Simulation summary

PBEsol gives Hf2Mg2Pd [I4/mmm, tetragonal] a bulk elastic modulus of 70 GPa. MACE-MPA-0 (machine-learned potential) gives CaCd4Zn2 [I4/mmm] a bulk elastic modulus of 40 GPa. HSE06 gives AgPt2Zn [P4/mmm, tetragonal] a bulk elastic modulus of 171 GPa. PBEsol predicts that Ca2Se3Sn [P-3m1, trigonal] has a bulk elastic modulus of 53 GPa. HSE06 predicts that MgRh3V2 [P4/mmm, tetragonal] has a bulk elastic modulus of 162 GPa. HSE06 gives Al3N2P [P3m1, trigonal] a bulk elastic modulus of 146 GPa. HISS predicts that AlPtSr2 [R3m, rhombohedral] has a bulk elastic modulus of 25 GPa. MACE-MPA-0 (machine-learned potential) gives ordered Mg0.25Cd0.25Hg0.25Zn0.25O [Cm, monoclinic] a bulk elastic modulus of 100 GPa. PET-MAD-S 1.6+D3(BJ) (machine-learned potential) predicts that Al2Ga2P2AsSb [Pmm2] has a bulk elastic modulus of 70 GPa. r2SCAN gives O3SSi2 [C2, monoclinic] a bulk elastic modulus of 32 GPa. MACE-MPA-0 (machine-learned potential) gives Ag2HgSnS2TeSe [P1] a bulk elastic modulus of 39 GPa. PET-OMat-S+D3(BJ) (machine-learned potential) predicts that zinc silicon nitride [R-3m, rhombohedral] has a bulk elastic modulus of 259 GPa.